RhCo (space group R-3m, No. 166), (10-10) surface plane, 4.5 Å film | PBEsol | density of states within about 0.2 eV of the Fermi level: 1.560 states/eV per atom | spin polarisation near the Fermi level: -16.91 % | largest spin moment on one atom: 1.936 μB
NiTi2 (space group Fm-3m) | PBEsol | density of states within about 0.2 eV of the Fermi level: 1.792 states/eV per atom
Co (cobalt), film with its surfaces parallel to the (0001) planes, about 14 Å thick, with Fe for the outermost Co | r²SCAN | density of states within about 0.2 eV of the Fermi level: 0.959 states/eV per atom | spin polarisation near the Fermi level: -72.35 % | largest spin moment on one atom: 2.927 μB
TiSnSSe3 (space group Pm, No. 6), atomically thin sheet, 1 layer | PBE+D3(BJ) | density of states within about 0.2 eV of the Fermi level: 0.207 states/eV per atom
PtNiGeSi (space group Pmn21, No. 31), (100) surface plane, 7.0 Å film | PBEsol | density of states within about 0.2 eV of the Fermi level: 0.470 states/eV per atom
NbWMo, film with its surfaces parallel to the (010) planes, about 9 Å thick (on the ordered crystal's own axes) | PBE | density of states within about 0.2 eV of the Fermi level: 0.858 states/eV per atom
VNiSi (space group F-43m, No. 216), (110) surface plane, 3.9 Å film | PBE (remark: doubtful) | density of states within about 0.2 eV of the Fermi level: 0.393 states/eV per atom | spin polarisation near the Fermi level: 63.02 %
WGeSi (space group I4mm, No. 107), (100) surface plane, 6.5 Å film | PBE | density of states within about 0.2 eV of the Fermi level: 0.739 states/eV per atom
ScZr3Si4 (space group Imm2), (100) surface, 3.8 Å film | LDA | density of states within about 0.2 eV of the Fermi level: 1.022 states/eV per atom
V2C (divanadium carbide) (space group P-3m1, No. 164), (10-10) surface plane, 12.4 Å film | PBEsol | density of states within about 0.2 eV of the Fermi level: 0.774 states/eV per atom
CuZn (space group R-3m, No. 166), (10-10) surface plane, 6.0 Å film | WC (remark: doubtful) | density of states within about 0.2 eV of the Fermi level: 0.331 states/eV per atom
VMoN2 (space group P-6m2, No. 187) | optB88-vdW | density of states within about 0.2 eV of the Fermi level: 0.532 states/eV per atom
MgAlB4 (space group Immm, No. 71), (100) surface plane, 4.6 Å film | PBEsol | density of states within about 0.2 eV of the Fermi level: 0.361 states/eV per atom
CoNiAl2, film with its surfaces parallel to the (110) planes, about 10 Å thick, with In for the outermost Al | PBEsol | density of states within about 0.2 eV of the Fermi level: 0.531 states/eV per atom
PdNi4 (space group C2/m, No. 12), (100) surface plane, 10.8 Å film | r²SCAN | density of states within about 0.2 eV of the Fermi level: 1.034 states/eV per atom | spin polarisation near the Fermi level: -72.69 % | largest spin moment on one atom: 0.887 μB
Si2CGe (space group R3m), (11-20) surface, 10.0 Å film | PBE+rVV10L | density of states within about 0.2 eV of the Fermi level: 0.316 states/eV per atom